Calculated properties

When Ni5Co2SiGe3 in P3m1, #156 (sheared by +5.4% between the [1-100] and [11-20] axes) is calculated with r²SCAN, the mean distance to the nearest neighbour is 2.304 Å, the shortest distance from Co to its first shell of neighbours is 2.237 Å and the longest distance from Co to its first shell of neighbours is 2.694 Å.

We ran PBEsol on VAlO3 in P6_3/mmc, #194 (↑↓↑↓ spin order) and found that its largest spin moment on one atom is 1.848 μB, its energy relative to the parallel start is 0.202 meV per V atom and its density of states within about 0.4 eV of the Fermi level is 0.531 states/eV per atom.

We ran QSGW on KLaZrTiO6 in F-43m, #216 and found that its calculated band gap is 4.77 eV.

When PtRh4 in I4/m, #87 is calculated with optB88-vdW (remark: doubtful: it includes the strain energy of another functional's geometry), the energy of formation is -0.01 eV per atom.